When Hf4CuGeN2 (space group #187) is calculated with LAK, the mean density of states in a window of roughly ±0.2 eV centred on E_F is 0.292 states/eV per atom.